Sn₄Ni₂La₃ (space group C2/m, no. 12)
functional: r2SCAN
ε_2^inter(3 eV): 13
ε_2^inter(5 eV): 8.5

Cd₂EuAs₂ (space group P3̄m1, no. 164)
functional: r²SCAN+rVV10
ε_2^inter(0.5 eV): 10
ε_2^inter(0.75 eV): 9.3
ε_2^inter(1 eV): 6.7
ε_2^inter(1.25 eV): 4.5
ε_2^inter(1.5 eV): 4.1
ε_2^inter(2 eV): 4.9

ZnNi₃Ta₂ (space group P6₃/mmc, no. 194)
functional: r2SCAN
ε_2^inter(0.5 eV): 93
ε_2^inter(0.75 eV): 86
ε_2^inter(1 eV): 60
ε_2^inter(1.25 eV): 41
ε_2^inter(1.5 eV): 37
ε_2^inter(2 eV): 27

Nb4PtC2 (space group Cmcm)
functional: r2SCAN
ε_2^inter(3 eV): 15
ε_2^inter(5 eV): 13

Ni₂Fe₇ (space group P3̄m1, no. 164)
functional: r2SCAN
ε_2^inter(3 eV): 14
ε_2^inter(5 eV): 5.9

Ca₅Sb₃O (space group I4/mcm, no. 140)
functional: r²SCAN+rVV10
ε_2^inter(3 eV): 12
ε_2^inter(5 eV): 7.5

In₄Mg₅ (space group I4/mmm, no. 139)
functional: r2SCAN
ε_2^inter(0.5 eV): 166
ε_2^inter(0.75 eV): 87
ε_2^inter(1 eV): 55
ε_2^inter(1.25 eV): 48
ε_2^inter(1.5 eV): 48
ε_2^inter(2 eV): 18

ZnCu₂CoSc₄ (space group R3̄m, no. 166)
functional: r2SCAN
ε_2^inter(3 eV): 9.3
ε_2^inter(5 eV): 7.3

Sc₄SbTe₂Se (space group P2/m, no. 10)
functional: r2SCAN
ε_2^inter(3 eV): 7.6
ε_2^inter(5 eV): 7.5

Mn₂TiB₄ (space group Immm, no. 71)
functional: r2SCAN
ε_2^inter(0.5 eV): 49
ε_2^inter(0.75 eV): 31
ε_2^inter(1 eV): 31
ε_2^inter(1.25 eV): 30
ε_2^inter(1.5 eV): 23
ε_2^inter(2 eV): 23

ordered ScIn₀.₇₅Ga₀.₂₅ (space group P4/mmm, no. 123)
functional: r2SCAN
ε_2^inter(3 eV): 15
ε_2^inter(5 eV): 11

Ag2Zn3Ga8 (space group Cmmm)
functional: r2SCAN
ε_2^inter(0.5 eV): 165
ε_2^inter(0.75 eV): 95
ε_2^inter(1 eV): 62
ε_2^inter(1.25 eV): 45
ε_2^inter(1.5 eV): 45
ε_2^inter(2 eV): 24

Ba2Zr2O5 (space group Imma)
functional: r2SCAN
ε_2^inter(3 eV): 1.5
ε_2^inter(5 eV): 3.1

InCa₂ (space group P6₃/mmc, no. 194)
functional: r2SCAN
ε_2^inter(3 eV): 5.5
ε_2^inter(5 eV): 3.8

InZn₃Pd₄Sr₂ (space group P4̄m2, no. 115)
functional: r2SCAN
ε_2^inter(3 eV): 7.0
ε_2^inter(5 eV): 4.1

Ru₃ThB₂ (space group P6/mmm, no. 191)
functional: r2SCAN
ε_2^inter(3 eV): 18
ε_2^inter(5 eV): 10